With GGA-PBEsol, we obtain for the (010) surface of NaAgH2F4 (space group C2/m) (7.0 Å film) a surface energy γ of 0.2 J m⁻².
Calculations on ε-TaN (10-10) (space group P-62m) (d_slab = 6.0 Å) with PET-MAD-S 1.6 (machine-learned potential) yield a surface energy γ of 3.4 J m⁻².
With PET-MAD-S 1.6 (machine-learned potential), we obtain for the (11-20) surface of CdZnS2 (space group P3m1) (6.0 Å film) a surface energy γ of 0.4 J m⁻².
Calculations on CaZrGa2Pb2 (010) (space group Amm2) (d_slab = 8.7 Å) with GGA-PBE yield a surface energy γ of 0.6 J m⁻².
With PET-OMat-S (machine-learned potential), we obtain for NbWMo2 (010) (space group Cmmm) (d_slab = 4.5 Å) a surface energy γ of 2.7 J m⁻².
With PBE+rVV10L, we obtain for SrGa2H2 (11-20) (space group P-3m1) (d_slab = 8.9 Å) (remark: doubtful: it includes the strain energy of another functional's geometry) a surface energy γ of 1.1 J m⁻².
With revTPSS, we obtain for the (110) surface of CsKSe (space group F-43m) (5.7 Å film) (remark: doubtful: it includes the strain energy of another functional's geometry) a surface energy γ of 0.1 J m⁻².
With GGA-PBEsol, we obtain for PtAs (11-20) (space group P63/mmc) (d_slab = 5.8 Å) a surface energy γ of 0.9 J m⁻².
Calculations on BaSi (100) (space group Cmcm) (d_slab = 9.9 Å) with PET-OMAD-S (machine-learned potential) yield a surface energy γ of 0.6 J m⁻².
Calculations on the (001) surface of galena (PbS) (space group Fm-3m) (d_slab = 15.0 Å) with LDA (remark: doubtful: it includes the strain energy of another functional's geometry) yield a surface energy γ of 0.3 J m⁻².
With GGA-PBE, we obtain for the (010) surface of W3Ge2Si4 (space group Fmm2) (20.6 Å film) (remark: doubtful: it includes the strain energy of another functional's geometry) a surface energy γ of 1.9 J m⁻².
With PW91, we obtain for In2GaAl2As5 (010) (space group Cm) (d_slab = 8.3 Å) (remark: doubtful: it includes the strain energy of another functional's geometry) a surface energy γ of 0.6 J m⁻².
Calculations on the (110) surface of orthorhombic NiGe (space group Pnma) (8.7 Å film) with GGA-PBEsol yield a surface energy γ of 1.8 J m⁻².
With LDA, we obtain for Fe2B (101) (space group I4/mcm) (d_slab = 6.4 Å) (remark: doubtful: it includes the strain energy of another functional's geometry) a surface energy γ of 3.4 J m⁻².
Calculations on FePdSi2 (001) (space group P21) (d_slab = 4.7 Å) with r²SCAN (remark: doubtful: it includes the strain energy of another functional's geometry) yield a surface energy γ of 1.2 J m⁻².
With MACE-MPA-0 (machine-learned potential), we obtain for W2Mo (10-10) (space group P-3m1) (d_slab = 15.4 Å) a surface energy γ of 3.6 J m⁻².
Calculations on TiSiO4 (100) (space group Cmmm) (d_slab = 6.3 Å) with r²SCAN yield a surface energy γ of 0.6 J m⁻².
Calculations on the (010) surface of CrPd3Co2O6 (space group C2/m) (4.3 Å film) with SevenNet-0 (machine-learned potential) yield a surface energy γ of 0.7 J m⁻².
With MACE-MPA-0+D3(BJ) (machine-learned potential), we obtain for the (100) surface of ZrGeO4 (space group I-4m2) (7.6 Å film) a surface energy γ of 0.9 J m⁻².
Calculations on Ag2CeAs2 (11-20) (space group P-3m1) (d_slab = 4.4 Å) with GGA-PBE yield a surface energy γ of 0.7 J m⁻².
With PET-MAD-S 1.6 (machine-learned potential), we obtain for the (10-10) surface of NbRu3Al2 (space group P-3m1) (7.5 Å film) a surface energy γ of 2.9 J m⁻².
Calculations on NbMo (100) (space group Cmmm) (d_slab = 9.7 Å) with GGA-PBE yield a surface energy γ of 3.1 J m⁻².
With MACE-MPA-0 (machine-learned potential), we obtain for SrFePdGe2 (100) (space group I-4m2) (d_slab = 6.4 Å) a surface energy γ of 1.0 J m⁻².
With MACE-MPA-0+D3(BJ) (machine-learned potential), we obtain for trigonal Te (0001) (d_slab = 10.0 Å) (remark: doubtful) a surface energy γ of 0.5 J m⁻².